W4Te7S (space group Pm), +1.5% biaxial strain in the (001) plane by HSE06+D3(BJ) -> calculated band-gap energy 0.00 eV
Al3Ru3TiW (space group Pmm2, orthorhombic) by WC -> calculated band-gap energy 0.00 eV